According to GGA-PBEsol, TcPd₂PtO₆ [Cmmm] has an average DOS within approximately ±0.2 eV of the Fermi level of 0.590 states/eV per atom, a polycrystalline shear modulus in the Voigt-Reuss-Hill approximation of 35.42 GPa, an aggregate Young's modulus Y (VRH) of 100.6 GPa, a Voigt-Reuss-Hill Poisson ratio ν_VRH of 0.420, an aggregate compressional wave velocity VP of 5.348 km s⁻¹ and a transverse wave speed cT in a polycrystalline solid of 1.981 km s⁻¹.
According to GGA-PBEsol, Mg₂ZrO₄ [Imma] (remark: doubtful) has a harmonic mean of the directional hole effective masses of 1.782 m0.
At the PBEsol+DMFT level, wolframite-type NiMoO₄ (+1.2% uniaxial deformation along [100]) (remark: not the ground state) shows a largest local d moment surviving at long times in the paramagnet of 1.836 μ_B and a largest instantaneous d-shell magnetic moment of 1.887 μ_B.
At the HSE06 level, ordered MgZn₀.₅Cd₀.₅HfO₄ [Imm2] (at the lattice parameters of Mg₂ZnCdPt₂O₈) shows a min. optical phonon freq. at Γ (imag. as negative) of 73.11 cm^-1.
According to r²SCAN, TaV₂Pd₉ [P3̄m1] has an average DOS within approximately ±0.4 eV of the Fermi level of 0.487 states/eV per atom, a DOS spin polarization near EF of 68.98 %, a frequency of the highest optical mode at Γ in the computed cell of 231.5 cm^-1 and a maximum spin magnetic moment on a single atom of 1.966 μ_B.
According to MS1, Nb₂Ta [C2/m] (uniaxial ε_[100] = +1.5%, ε⊥ = 0) has an average DOS within approximately ±0.2 eV of the Fermi level of 1.440 states/eV per atom, an average vF of 4.696 10⁵ m/s, a strain energy per atom of 2.719 meV per atom and a tension-positive uniaxial stress of 3.603 GPa.
At the AM05 level, Ba₃Ca₃Bi₂SbH₃ [R32] shows a harmonic mean of the directional hole effective masses of 0.760 m0 and an alloy formation enthalpy from the P6̄m2 parent compounds BaCaBiH and BaCaSbH of 0.491 meV per atom.
At the r²SCAN level, Pd₅AuCu₂ [I4/mmm] (remark: doubtful) shows a bulk resistivity at room temperature of 7.2 μΩ·cm.
According to HSE06, Al₂S₃ [Cc] has a mean atomic volume of 22.1 Å^3/atom.
At the r²SCAN level, CaGeSeO₆ [P312] (remark: without LO-TO splitting) shows a highest optical phonon frequency at Γ of 740 cm^-1.
According to GGA-PBEsol, Ti₅Pd [Cmmm] (+1% uniaxial deformation along [100]) has a min. optical phonon freq. at Γ (imag. as negative) of 73.81 cm^-1.
According to TM, Ga3BP4 [P-4m2] has an E_form of -0.21 eV atom⁻¹.
According to HSE06+D3(BJ), ZrS3 [P21/m] (+1.5% uniaxial strain along [100]) has a calculated min. direct gap of 1.995 eV, a strain energy per atom of 1.507 meV per atom and a tension-positive uniaxial stress of 1.692 GPa. Experimentally, unstrained ZrS3 (ZrSe3 type, P21/m) has a smallest direct gap of 2.57 eV (single crystal, E perpendicular to b, optical absorption).
At the r2SCAN+D3(BJ) level, SnPtS4 [P-3m1] (+4.5% uniaxial strain along [1-100]) shows a mean atomic volume of 21.0 Å^3/atom.
According to r2SCAN+SOC, BaSrCdBr₆ [Imm2] (remark: doubtful) has a harmonic mean of the directional hole effective masses of 1.238 m0.
At the r2SCAN+D4 level, Ba₂NF [R3̄m] ((0001)-plane biaxial strain: +2.4%) shows a strain energy per atom of 7.564 meV per atom and a mean in-plane stress (negative in compression) of 2.183 GPa.
At the HSEsol level, Pb₂SnS₂Se [P3m1] shows a calculated min. direct gap of 0.275 eV.
According to MS2, WO2 [Fm-3m] (+1% biaxial strain in the (001) plane) has an average DOS within approximately ±0.2 eV of the Fermi level of 1.428 states/eV per atom and an average vF of 1.936 10⁵ m/s.
At the LDA level, VFeCoSn [F4̄3m] shows a net magnetization of 0.49 μB/atom.
According to MACE-MPA-0 (machine-learned potential), Mg₂WAu₃ [P4/mmm] has a bulk elastic modulus of 123 GPa.
At the GGA-PBEsol level, LaRuNAs [P4/nmm] shows a calculated band gap of 0.00 eV.
According to GGA-PBEsol, Cs₂RbRhCl₆ [Fm3̄m] has a mean atomic volume of 30.6 Å^3/atom.
According to r²SCAN, TiGeO₄ [Cmmm] (-0.75% uniaxial deformation along [001]) has a min. optical phonon freq. at Γ (imag. as negative) of 147.4 cm^-1, an orientation-averaged phonon thermal conductivity at 300 K of 24.66 W m⁻¹ K⁻¹ and a directionally averaged lattice thermal conductivity at 300 K without isotope scattering of 25.18 W m⁻¹ K⁻¹.
According to GGA-PBEsol, Rb₂NaTcO₄ [I4̄] (remark: doubtful) has a one-third of the trace of the high-frequency dielectric tensor of 3.872 and an orientationally averaged refractive index in the long-wavelength limit of 1.968.
According to HSE06, PtAg₂ [Cmcm] (remark: doubtful: it includes the strain energy of another functional's geometry) has an E_form of -0.01 eV atom⁻¹.
According to HSE06, CoNi₇ [Fm3̄m] has a mean atomic volume of 11.0 Å^3/atom.
At the HSE06 level, Ti4S3O3 [C2] (remark: doubtful) shows an E_form of -2.20 eV atom⁻¹.
At the HSE06 level, CsAgSiC [Ama2] shows a calculated band gap of 1.87 eV.
According to SCAN0, In₄Ga₂Sb₅As [P3m1] has a calculated min. direct gap of 0.310 eV.
According to PBEsol+DMFT, marcasite FeS2 [Pnnm] (-0.75% biaxial strain in the (001) plane) has a largest local d moment surviving at long times in the paramagnet of 0.037 μ_B and a largest instantaneous d-shell magnetic moment of 1.411 μ_B.
At the PET-MAD-S 1.6 (machine-learned potential) level, AuInAt4 [I-4] (remark: without LO-TO splitting) shows a highest optical phonon frequency at Γ of 155 cm^-1.
According to optB86b-vdW, RuCu3Al4 [P4/mmm] has an E_form of -0.34 eV atom⁻¹.